{"formula": "As1 K2 P1 Rb4", "sg": "C2/m", "xc": "r2SCAN", "alloy formation enthalpy from the P63/mmc parent compounds Rb2KAs and Rb2KP [meV/atom]": 0.705}
{"formula": "As2 Be1 Ge1", "sg": "I-42d", "xc": "PBEsol", "formation energy [eV atom⁻¹]": -0.2}
{"formula": "As2 Na1 Pb2 Rb1(11-20)", "sg": "P3m1", "case": "10.7 Å slab", "xc": "AM05", "remark": "doubtful: it includes the strain energy of another functional's geometry", "surface energy per unit area [J/m²]": 0.4}
{"formula": "In3 N6 Sc2 Y1", "sg": "P4/mmm", "xc": "r2SCAN", "unit-cell edge length a [Å]": 3.303, "unit-cell edge length c [Å]": 13.86}
{"formula": "Al1 As2 Ga6 P5", "sg": "P1", "case": "substitutional Zn on the Ga site (site 5 of 6), 1-in-12 replacement", "xc": "r2SCAN", "calculated maximum gap around the Fermi energy [eV]": 1.691, "calculated HOMO-LUMO gap [eV]": 0.000}
{"formula": "silver ferrite (AgFeO2)", "case": "film, in (001) orientation,, roughly 10 angstroms thick, using the ordered phase's crystallographic axes, outermost silver atoms replaced by sodium", "xc": "PBEsol", "average nearest-neighbour interatomic distance [Å]": 1.945, "geometric thickness (center to center of the outermost atoms) [Å]": 8.081, "substituent–host nearest-neighbor distance in the film [Å]": 2.240}
{"formula": "Se2 Te4 Zr3", "sg": "P-3m1", "case": "substitutional Bi on the Se site, 1-in-8 replacement", "xc": "vdW-DF2", "density of electronic states g(E) within roughly 0.4 eV on either side of the Fermi level [states/eV per atom]": 0.318}
{"formula": "Cr1 Cu8", "sg": "I4/mmm", "xc": "OFR2", "remark": "doubtful: it includes the strain energy of another functional's geometry", "formation energy [eV atom⁻¹]": 0.1}